First-principles data

## chlorine transfer to the surface (WO2Cl2* → WO2Cl* + Cl*) on tetragonal WSi2(112) with Si termination and an initial Cl adatom density of 8.0 nm⁻², supercell area of 1.24 nm²
optB88-vdW//rev-vdW-DF2 results
remark: the same calculation in rev-vdW-DF2 missed its lab check on clean surfaces' barriers; the layer has a lower arrangement that the search missed; the saddle has no imaginary mode on a rigid slab; the surface itself rearranges; the layer rearranges into a higher form than its reference, and a lower one may exist; may include a further rebuilding of the surface
energy of the transition state relative to the gas-phase reactant: -0.47 eV
energy of the transition state less that on the clean surface, both relative to the gas: 1.77 eV

## reaction Ni(CH2CHCH2)(Cp)* → Ni(CH2CHCH2)* + (Cp)* on Al/Ni-terminated NiAl(110) precovered with 12.8 Al per nm², supercell area of 0.94 nm²
RPBE//rev-vdW-DF2 results
remark: the barrier may be far too high, as the path may not begin at the reactant's lowest pose; the saddle has no imaginary mode on a rigid slab; DFT didn't follow the whole path
energy of the transition state relative to the gas-phase reactant: 0.29 eV

## dissociation of adsorbed Zn(C2H5)2 into adsorbed Zn(C2H5) and adsorbed C2H5 on Ir(111) bearing 3.1 acetylacetonate ligands per nm², 1.61 nm² cell, acac: acetylacetonate
optB88-vdW//rev-vdW-DF2 results
remark: the same calculation in rev-vdW-DF2 missed its lab check on clean surfaces' barriers; the layer has a lower arrangement that the search missed; the layer rearranges into a higher form than its reference, and a lower one may exist; the search may have missed a lower arrangement of the layer; getting through the layer probably has a higher barrier
energy of the transition state relative to the gas-phase reactant: 0.00 eV

## reaction AlCpI2* → AlCpI* + I* on Al-terminated Ni2Al3(10-11)
optB88-vdW//rev-vdW-DF2 results
remark: the same calculation in rev-vdW-DF2 missed its lab check
energy of the transition state relative to the gas-phase reactant: -2.81 eV

## reaction MoCp2Cl2* → MoCpCl2* + (Cp)* on Mo(110) precovered with 1.7 (Cp) per nm², supercell area of 1.75 nm²
RPBE//rev-vdW-DF2 results
remark: the path may rise further; any barrier to entering the layer is left out; only an estimate, as no saddle converged
energy of the transition state relative to the gas-phase reactant: 0.60 eV

## the reaction SiH3Cl* → SiH3* + Cl* on Si-terminated TaSi2(10-12) precovered with 6.5 I per nm², 1.53 nm² cell
r²SCAN+rVV10//rev-vdW-DF2 results
remark: the same calculation in rev-vdW-DF2 missed its lab check on clean surfaces' barriers; the barrier may be far too high, as the path may not begin at the reactant's lowest pose; the surface itself rearranges; the search may have missed a lower arrangement of the layer
energy of the transition state relative to the gas-phase reactant: 1.56 eV

## the reaction Si3H8* → SiH3SiHSiH3* + H* on Si-terminated Mo3Si(110) precovered with 3.7 N(CH3)2 per nm², 1.35 nm² cell
rev-vdW-DF2 results
remark: this method missed its lab check on clean surfaces' barriers; the layer rearranges into a higher form than its reference, and a lower one may exist; the search may have missed a lower arrangement of the layer
energy of the transition state relative to the gas-phase reactant: -1.43 eV
energy of the transition state less that on the clean surface, both relative to the gas: 0.30 eV

## the reaction CH3CH(CH3)OH* → CH3C(CH3)OH* + H* on Rh(111) precovered with 1.9 acac per nm², 1.57 nm² cell, acac: acetylacetonate
optB88-vdW//rev-vdW-DF2 results
remark: the same calculation in rev-vdW-DF2 missed its lab check on clean surfaces' barriers; the barrier may be too high, as the path starts above the reactants' lowest state; any barrier to entering the layer is left out
energy of the transition state relative to the gas-phase reactant: 0.07 eV

## dissociation of adsorbed Co(CH2CHCH2)(CO)3 into adsorbed Co(CH2CHCH)(CO)3 and H on the Co-covered, Si-terminated CoSi2(111) surface (6.1 Co nm⁻²), supercell area of 1.49 nm²
r²SCAN+rVV10//rev-vdW-DF2 results
remark: the same calculation in rev-vdW-DF2 missed its lab check on clean surfaces' barriers; may include the slab's own magnetism; further bonds break past the saddle
energy of the transition state relative to the gas-phase reactant: -1.47 eV

## the reaction H2O* → OH* + H* on Ru(0001) precovered with 1.9 (MeCp) per nm², 1.59 nm² cell
RPBE//rev-vdW-DF2 results
remark: any barrier to entering the layer is left out
energy of the transition state relative to the gas-phase reactant: 0.70 eV

## the reaction Cu(P(CH3)3)(Cp)* → Cu(P(CH3)3)* + (Cp)* on Al-terminated θ-CuAl2(001) precovered with 3.3 (Cp) per nm², 1.83 nm² cell
r²SCAN+rVV10//rev-vdW-DF2 results
remark: the same calculation in rev-vdW-DF2 missed its lab check on clean surfaces' barriers; the barrier may be far too high, as the path may not begin at the reactant's lowest pose; the surface itself rearranges; the layer rearranges into a higher form than its reference, and a lower one may exist; the search may have missed a lower arrangement of the layer; any barrier to entering the layer is left out
energy of the transition state relative to the gas-phase reactant: -0.41 eV

## elementary step CoH(PF3)4* → CoH(PF3)3* + PF3* over the Co/Si termination of CoSi(100) after deposition of 20.5 Co atoms per nm², supercell area of 1.56 nm²
rev-vdW-DF2 results
remark: this method missed its lab check on clean surfaces' barriers; the path may rise further; only an estimate, as no saddle converged; further bonds break past the saddle
energy of the transition state relative to the gas-phase reactant: -0.42 eV

## elementary step Si3H8* + * → SiH3SiHSiH3* + H* on Mo5Si3(110) with Si termination
r²SCAN+rVV10//rev-vdW-DF2 results
remark: the same calculation in rev-vdW-DF2 missed its lab check; it probably has a faster way to split; a reactant or product has no intact minimum
energy of the transition state relative to the gas-phase reactant: -1.19 eV

## Al(CH3)2Cl* → Al(CH3)2* + Cl* on the Al-terminated RuAl(100) surface with 1.9 PF3/nm² preadsorbed, supercell area of 1.07 nm²
r²SCAN+rVV10//rev-vdW-DF2 results
remark: the same calculation in rev-vdW-DF2 missed its lab check on clean surfaces' barriers
energy of the transition state relative to the gas-phase reactant: -1.66 eV
energy of the transition state less that on the clean surface, both relative to the gas: -0.38 eV

## AlH(CH3)2(a) → AlH(CH3)(a) + CH3(a) on Al-terminated Al3Ta(110) with 8.6 adsorbed CH3O per nm², supercell area of 1.4 nm²
RPBE//rev-vdW-DF2 results
remark: the layer has a lower arrangement that the search missed; the surface itself rearranges; the layer rearranges into a higher form than its reference, and a lower one may exist; only an estimate, as no saddle converged
energy of the transition state relative to the gas-phase reactant: 2.30 eV

## reaction Ni(tmeda)Cl2* → Ni(CH3N(CH2)CH2CH2N(CH3)CH3)Cl2* + H* on Ni/Si-terminated NiSi(111) precovered with 2.6 H per nm², 1.54 nm² cell, tmeda: tetramethylethylenediamine
r²SCAN+rVV10//rev-vdW-DF2 results
remark: the same calculation in rev-vdW-DF2 missed its lab check on clean surfaces' barriers; only an estimate, as no saddle converged; may be bound too weakly, as this method favours another spin
energy of the transition state relative to the gas-phase reactant: 0.88 eV

## the reaction Ti(N(CH3)2)2Cl2* → Ti(N(CH3)2)2Cl* + Cl* on Al-terminated γ-TiAl(110) precovered with 7.3 CH3 per nm², 1.37 nm² cell
RPBE//rev-vdW-DF2 results
remark: the barrier may be far too high, as the path may not begin at the reactant's lowest pose; the surface itself rearranges; counts from the reactant's rearranged layer; any barrier to entering the layer is left out
energy of the transition state relative to the gas-phase reactant: 1.91 eV

## the reaction SiH3CH3* → CH3* + SiH3* on Si-terminated NbSi2(10-12) precovered with 9.1 Cl per nm², 1.53 nm² cell
rev-vdW-DF2 results
remark: this method missed its lab check on clean surfaces' barriers; the layer has a lower arrangement that the search missed; the surface itself rearranges; the layer rearranges into a lower form than its reference; the search may have missed a lower arrangement of the layer; may include a further rebuilding of the surface; only an estimate, as no saddle converged
energy of the transition state relative to the gas-phase reactant: 1.05 eV

## cyclo[C(CH3)(SiCl3)CHCHCHCH]* → cyclo[C(CH3)(SiCl2)CHCHCHCH]* + Cl* on the Si-terminated HfSi(210) surface (b < c < a setting)
RPBE//rev-vdW-DF2 results
energy of the transition state relative to the gas-phase reactant: 1.47 eV

## reaction NiCp(NO)* → Ni(Cp)* + NO* on Ni-terminated δ-Ni2Si(100) (axes b < a < c) precovered with 13.4 Si per nm², supercell area of 1.05 nm²
rev-vdW-DF2 results
remark: this method missed its lab check on clean surfaces' barriers
energy of the transition state relative to the gas-phase reactant: -2.15 eV

## AlCl3* → AlCl2* + Cl* elementary reaction on Al-terminated Al3Ti ((110) facet) with an Cl precoverage of 10.0 per nm², supercell area of 1.4 nm²
RPBE//rev-vdW-DF2 results
remark: the layer has a lower arrangement that the search missed; the surface itself rearranges; the layer rearranges into a higher form than its reference, and a lower one may exist; may include a further rebuilding of the surface; only an estimate, as no saddle converged; a reactant or product has no intact minimum
energy of the transition state relative to the gas-phase reactant: 4.34 eV
energy of the transition state less that on the clean surface, both relative to the gas: 5.31 eV